Task: estimate the OFR2 result for a tin substitutional on titanium in tialite (aluminium titanate) (1-in-6 replacement) (remark: doubtful: it includes the strain energy of another functional's geometry).
Answer: substitution energy 4.96 eV

Task: estimate the r2SCAN+SOC result for a gallium substitutional on germanium in NbNiGe (space group I4/mmm) (1-in-10 replacement) (remark: doubtful: it includes the strain energy of another functional's geometry).
Answer: substitution energy 0.33 eV

Q: What does PET-OMat-S (machine-learned potential) give for a thallium substitutional on indium (10-fold site) in Sr₃In₁₁ (space group C2/m) (1-in-22 replacement)?
A: The substitution energy is 0.12 eV.

Q: What does r2SCAN+D4 give for a chlorine substitutional on nitrogen in rock-salt gallium(III) nitride (1-in-27 replacement)?
A: The substitution energy is 3.50 eV.

Q: What does PBEsol give for Cl substituting for Se (site 1 of 3) in MgCu2SiSe4 (space group Pmn21) (1 in 16)?
A: The substitution energy is 0.68 eV.

Q: What does r2SCAN give for H substituting for O (1-fold site) in Ag3AsO4 (space group R3c) (1 in 16)?
A: The substitution energy is 2.84 eV.

Q: What does PET-OMat-S (machine-learned potential) give for a lead substitutional on hafnium (6-fold site) in Hf₃Si₂ (space group P4/mbm) (1-in-18 replacement)?
A: The substitution energy is 3.41 eV.

Task: estimate the PBEsol result for a mercury substitutional on indium in Li₂AgInCl₆ (space group R3) (1-in-4 replacement).
Answer: substitution energy 2.72 eV